Task: estimate the ωB97X-D3(BJ) result for the post-reaction complex of the silylation Ir(CH2CHCH2)(CO)3 + Si2H6 → Ir(SiH3)(CO)3 + SiH3CH2CHCH2 in the gas phase (singlet).
Answer: S − ΣS(free reactants) at 298 K, 1 bar -169.9 J/(mol K) and net Hirshfeld charge on the first reactant moiety 0.06 e

Task: estimate the r2SCAN result for an In atom (neighbours O at 2.15, 2.16, 2.17 and 2.23 Å; nearest metal Zn at 2.95 Å; 1.94 Å from the defect) with the most spin in its sphere at an O vacancy (charge +1; the missing O was bonded to 4 In; nearest metals In at 1.9 Å, In at 2.1 Å, In at 2.4 Å, In at 2.9 Å and In at 3.7 Å) in amorphous In-Zn oxide (In:Zn = 5:1) (remark: not checked against measurements; a learned potential made the glass; it may ionize in a larger cell; this method's Ga and In couplings were 30 to 70% too small in two measured radicals; the isotropic part lacks core polarization; this form is never the stable one in HSE06).
Answer: ¹¹⁵In isotropic hyperfine coupling constant 2981 MHz, ¹¹⁵In hyperfine coupling tensor principal component (smallest in magnitude) 2918 MHz, principal value of A(¹¹⁵In) with the second-largest magnitude 2921 MHz and ¹¹⁵In A-tensor principal value (largest by absolute value) 3104 MHz

Q: What does r2SCAN give for an In atom (with a share of the trapped electrons; neighbours O at 2.32, 2.38 and 2.38 Å; nearest metal In at 3.21 Å; 2.25 Å from the defect) at an O vacancy holding one H (charge -1; as H on metal; the missing O was bonded to 2 In and 1 Ga; nearest metals Ga at 1.8 Å, In at 2.2 Å, In at 2.2 Å, Ga at 3.4 Å and In at 3.5 Å) in amorphous oxide with a metal composition of In:Ga:Zn = 2:3:1 (remark: not checked against measurements; a learned potential made the glass; it may ionize in a larger cell; metals trap two of the electrons, and in HSE06 such forms are almost never as stable as charge +1; includes a lasting rearrangement of the glass; without the cell's charged background, about 0.2 eV higher per unit of positive charge; with the core hole its sign may differ)?
A: The initial-state In 1s binding energy relative to the average for indium in the defect-free film is 0.10 eV and the initial-state contribution to the In 1s binding energy shift, referenced to the same atom with no defect present is -0.07 eV.

Task: estimate the r2SCAN on r2SCAN+rVV10 geometries result for a C atom (bonded to 2 H, C and Al; one of 3 alike) of intact adsorbed AlEt3 on 4H-SiC(0001) surface functionalized with one OH at each top-layer Si site (coverage 1.02 per nm²) (remark: an idealized termination).
Answer: Bader charge on C in the ground state -0.60 e, final-state partial charge on C from Bader analysis, including the charge of the core hole -1.29 e, screening electrons gained by the adsorbate with the core hole (Bader count, which overstates charge transfer) 0.08 and spread of the C 1s initial-state shifts across like atoms (highest minus lowest) 0.33 eV

Task: estimate the LDA result for sphalerite-structure AlN:(Mg,Hf) with 16.7 at.% Mg and 16.7 at.% Hf relative to all cations (stress-free, one quasi-random Al32Mg8Hf8N48 cell) (remark: not checked against measurements).
Answer: energy relative to the wurtzite phase 55.6 meV per formula unit

Task: estimate the r2SCAN ΔSCF result for an O–S defect pair (O_i–S_Si) in Si (charge +2, atom: Si with 1 O at 1.60 Å, 2 Si at 2.33 Å and 1 S at 2.37 Å, 1.6 Å from the defect) (remark: such values missed their lab check; one k-point can split like atoms by about 0.3 eV; the frozen core may make Si's shifts 10 to 20% too large).
Answer: initial-state term of ΔEB(Si 2p) (defective minus perfect crystal) 1.92 eV

Task: estimate the r2SCAN-D4//ωB97X-D3(BJ) result for the gas-phase ion-pair formation e⁻ + AlMe2(OiPr) → AlMe2⁺ + OiPr⁻ + e⁻ (remark: not checked against measurements).
Answer: thermochemical threshold Eth(0 K) 9.39 eV

Task: estimate the optB88-vdW on rev-vdW-DF2 geometries result for an ordered monolayer of the silanetriol C12H25F3O3Si (O-H* + R-Si(OH)3 → O-Si(OH)2R* + H2O, R = 12,12,12-trifluorododecyl) on hydroxylated α-Al2O3(0001), with 15.3 bridging OH per nm² (3.41 molecules per nm², 2 per cell) (remark: not checked against measurements; the silanes aren't cross-linked).
Answer: per-molecule reaction energy ΔEr (from the uncoated surface and gaseous reactant, ΔEr < 0 favorable) -1.91 eV

Q: What does B2GP-PLYP-D3(BJ)//ωB97X-D3(BJ) give for the gas-phase dissociative electron attachment e⁻ + ZnH(OEt) → ZnH⁻ + OEt (remark: not checked against measurements; a structure keeps a stray imaginary mode)?
A: The thermochemical threshold Eth(0 K) is 3.03 eV.

Task: estimate the DD-PBE0 result for interstitial H in amorphous In-Zn oxide (In:Zn = 1:1) (mean over sites, Fermi level at the conduction band minimum, against ½H2) (remark: a learned potential made the glass; not checked against measurements).
Answer: E_f (q = +1) -0.77 eV

Task: estimate the RPBE//r2SCAN+rVV10 result for the etch reaction ZnF2(s) + H(Me2amd)(g) → ZnF(Me2amd)(g) + HF(g) (Me2amd = N,N'-dimethylacetamidinate) of ZnF2 (bulk) in P42/mnm (remark: only r2SCAN+rVV10 has a lab check's verdict).
Answer: overall reaction energy, normalized per atom removed 1.31 eV

Q: What does r2SCAN-D4/SMD//B3LYP-D4 with no outer waters give for the aqueous conversion of [Fe(C4H5NO4)(H2O)3]⁺ (octahedral, sextet, ligand bound by 1 amine N and 2 carboxyl O) to [Fe(C4H6NO4)(OH)(H2O)2]⁺ (octahedral, sextet, ligand bound by 1 amine N and 2 carboxyl O, protonated at carboxyl O) (balanced by liquid water; ligand, in any protonation state: iminodiacetate) (remark: not checked against measurements)?
A: The standard Gibbs energy change (ΔG°, 25 °C) is 19.0 kJ/mol.

Task: estimate the ωB97M-V with measured sublimation enthalpies and rev-vdW-DF2's formation energy of the solid result for the reaction 2 Ni(Me-amd)2(g) + SiH3Cl(g) → Ni2Si(s) + 3 HMe-amd(g) + CH3NCCH2(g) + HCN(g) + H2(g) + HCl(g) (HMe-amd: N,N'-dimethylacetamidine, Me-amd: N,N'-dimethylacetamidinate) (remark: this method missed its lab check).
Answer: ΔH_rxn(298 K) -0.83 eV

Q: What does HSE06 give for a C dangling bond (three Si back bonds) near the interface of SiO2 with the polar faces of 4H-SiC (0.8 Å into the 4H-SiC from interface 2, the C face, (000-1), of 4H-SiC against SiO2, total charge 0, reaction: C• + H2 → C-H + H) (remark: one path at one site in one model; this method missed its lab check)?
A: The ΔE‡ (forward) is 0.15 eV.

Q: What does B3LYP-D4/C-PCM with no outer waters give for the neutral complex [Pb(SO4)(H2O)3] in water (distorted seesaw, singlet, ligand bound by 1 sulfuryl O; ligand, in any protonation state: sulfate)?
A: The bond length from Pb to the ligand's sulfuryl O is 2.384 Å, the shortest Pb–Ow bond distance is 2.499 Å and the greatest lead–oxygen bond length to an aqua ligand is 2.610 Å.

Task: estimate the rev-vdW-DF2//r2SCAN+rVV10 result for the etch step (*Si)2(*SiH)GeH + H2O(g) → (*Si)2GeH(OH) + *SiH2 (H2O breaking the Ge-Si dimer bond) on Si0.5Ge0.5(100)-(2×1) slab with every dimer atom bonded to a single H (at a site where one Ge atom starts bonded to H at 1.54, Si at 2.40, Si at 2.41, Si at 2.44 Å, 1.22 nm² cell) (remark: not checked against measurements; one random arrangement of the alloy).
Answer: adsorption energy E_ads prior to reaction, with negative values for exothermic adsorption -0.22 eV and reaction energy relative to the separated reactants 0.04 eV

Task: estimate the r2SCAN+rVV10//rev-vdW-DF2 result for Rh2B in Pnma (remark: not checked against measurements).
Answer: ΔHf(298 K), harmonic approximation -0.243 eV atom⁻¹

Q: What does r2SCAN+rVV10 give for copper cluster (n = 6) on a monolayer MoSe2 support (lowest flat-lying form)?
A: The shortest Cu-Cu distance in the cluster is 2.35 Å, the d_min(Se_surf) is 2.37 Å, the qB(cluster) is 0.47 e, the sum of the Hirshfeld spin moments of the cluster atoms is 0.0 μB and the cluster–support adhesion energy, E_adh (gas-phase cluster fixed in the adsorbed geometry as reference, positive for binding) is 3.23 eV.

Q: What does r2SCAN give for Hf0.5Zr0.5O2 in the antipolar Pbca structure, dual-substituted on the cation sublattice with 12.5% Y and 12.5% Nb (stress-free, one quasi-random Hf12Zr12Y4Nb4O64 cell) (remark: not checked against measurements)?
A: The ΔE vs. Pca2_1 is -8.2 meV per formula unit.

Q: What does transition-state theory on PBEsol give for an isolated Ru adatom at the B-type step of Ru(0001), triangular microfacet, with every third step-edge site occupied by Mn (remark: the same calculation in r2SCAN+rVV10 missed its lab check on barriers; functionals disagree on its spin; the added element's arrangement is assumed)?
A: The per-path rate constant for interlayer hopping down the step at 25 °C is 0.045 s⁻¹, the per-path rate constant for interlayer hopping down the step at 100 °C is 25 s⁻¹, the per-path rate constant for interlayer hopping down the step at 250 °C is 34000 s⁻¹ and the per-path rate constant for interlayer hopping down the step at 400 °C is 1.9e+06 s⁻¹.

Task: estimate the r2SCAN+rVV10//rev-vdW-DF2 result for COOH adsorbed on Ni/Si-terminated NiSi(111) (remark: the same calculation in rev-vdW-DF2 missed its lab check).
Answer: E_f [H2O(g)/CH4(g)/H2(g) reference] 1.10 eV

Q: What does optB88-vdW//rev-vdW-DF2 give for atomic fluorine overlayer on the molybdenum (321) surface (1.11 nm² cell) (remark: the surface itself rearranges; may be far too high, as forms that rebuild the surface were set aside)?
A: The integral formation energy per adsorbate at 21.6 nm⁻², referred to gaseous F2 is -3.55 eV and the integral formation energy per adsorbate at 23.4 nm⁻², referred to gaseous F2 is -3.46 eV.

Q: What does scalar-relativistic LDA give for a neutral V atom interacting with a neutral Ba atom in vacuum (lowest electronic state found, relative to the separate atoms) (remark: not checked against measurements)?
A: The E_int at R = 0.7 Å is 629.4 eV, the E_int at R = 0.8 Å is 393.6 eV, the E_int at R = 0.9 Å is 253.3 eV, the E_int at R = 1 Å is 161.3 eV, the E_int at R = 1.1 Å is 103.7 eV and the E_int at R = 1.2 Å is 68.29 eV.

Q: What does LAK on r2SCAN geometries give for a Ga atom (neighbours O at 1.82, 1.85 and 1.87 Å; nearest metal Zn at 2.81 Å; 1.49 Å from the defect) with the most spin in its sphere at an O vacancy (charge +1; the missing O was bonded to 1 In, 1 Ga and 1 Zn; nearest metals Ga at 1.5 Å, Zn at 2.0 Å, In at 2.4 Å, Zn at 3.0 Å and In at 3.6 Å) in a-InGaZnO4 at a low density of 5.24 g/cm³ (remark: a learned potential made the glass; this form is never the stable one in HSE06)?
A: The s-projected atomic spin population (PAW sphere) is 0.081 electrons, the spin-up minus spin-down p occupancy of the atom's PAW sphere is 0.096 electrons and the d-projected spin population within the atomic PAW sphere is 0.010 electrons.